First-principles data

compound	symmetry	case	functional	remark	surface energy per unit area [J/m²]
monoclinic Ti₄Mo	P2₁/m	(010)-oriented surface, 4.4 Å film	DFT (PBEsol)	-	1.96
Ti3InN	C2/m	(010) surface, 4.1 Å film	DFT (PBEsol)	-	1.78
trigonal PbAl₂ZrO₆	P3̄m1	(112̄0)-oriented surface, 3.4 Å film	DFT (PBEsol)	-	0.43
cubic YScPt₂	Fm3̄m	(110)-oriented surface, 9.5 Å film	DFT (PBEsol)	-	1.12
tetragonal Th₂NSbO	I4̄m2	(100)-oriented surface, 12.0 Å film	HSE06 hybrid DFT	doubtful: it includes the strain energy of another functional's geometry	1.47
tetragonal BaIr₄In₆	I4̄2m	(100)-oriented surface, 10.5 Å film	PET-MAD-S 1.6 (machine-learned potential)	-	1.50
tetragonal KRh₂P₂	I4/mmm	(100)-oriented surface, 5.8 Å film	SevenNet-0 (machine-learned potential)	-	0.93
orthorhombic LaZn₂GaGe	Imm2	(010)-oriented surface, 6.4 Å film	DFT-LDA	doubtful: it includes the strain energy of another functional's geometry	1.15
Ge4C	C2/m	(110) surface, 3.6 Å film	PET-OMat-S (machine-learned potential)	-	0.60
LaCoPdP2	P4/nmm	(110) surface, 4.1 Å film	PET-OMat-S (machine-learned potential)	-	1.02
tetragonal U₂Fe₂Sn	P4/mbm	(100)-oriented surface, 10.8 Å film	r2SCAN meta-GGA	doubtful: it includes the strain energy of another functional's geometry	1.74
trigonal Al₂BP₂As	P3m1	(112̄0)-oriented surface, 5.5 Å film	r2SCAN meta-GGA	-	1.00